| Crystal | Case | Theory | Remark | Result |
|---|---|---|---|---|
| film of cubic SiGe(110) on rhombohedral RbDyS2(11-20) | - | r2SCAN+rVV10 | - | W_sep 0.97 J/m²; shortest interatomic distance across the interface 2.21 Å; interface dipole Δ 2.15 eV |
| Sc in Ag | - | r2SCAN | - | SFE change per unit solute content 0.117 mJ/m² per at.%; stacking fault energy of the pure metal 18.212 mJ/m²; solute misfit volume 3.355 Å^3 |
| Al in place of Si at the interface of SiO2 on Si(110), graded model | 1.59×10¹⁴ per cm² | HSE06 | a nearly equal site gives another shift; includes band bending; an idealized interface; this method failed its lab check | electron potential energy step due to the dopant, SiO2 side minus Si side 0.35 eV |
| film of tetragonal TaP(101) on triclinic In4Sn3O12(01-1) | - | r2SCAN+rVV10 | - | shortest interatomic distance across the interface 2.00 Å; interface dipole Δ 0.11 eV |
| interface of K0.5Ag0.5NbO3 with SrTiO3, coherently strained to (001)-oriented SrTiO3 | - | a dielectric-dependent hybrid + SOC | - | valence band lineup (K0.5Ag0.5NbO3 measured from SrTiO3) 0.256 eV; theoretical Eg(K0.5Ag0.5NbO3) 2.588 eV; theoretical Eg(SrTiO3) 3.447 eV |
| cubic GaSb(100)/chalcopyrite CuInTe2(001), coincidence cell 2 | - | r2SCAN+rVV10 with HSE06 band edges | not checked against measurements | valence band lineup (GaSb measured from CuInTe2) 0.10 eV; conduction band lineup (GaSb measured from CuInTe2) -0.11 eV |
| Tl(0001) bonded to fluorite-structured PbF2(111) | - | r2SCAN+rVV10 with HSE06 band edges | - | ΦBn 1.66 eV |
| film of tetragonal Sn(110) on trigonal ZrS2(0001) | - | r2SCAN+rVV10 | - | shortest interatomic distance across the interface 2.82 Å; interface dipole Δ -0.86 eV |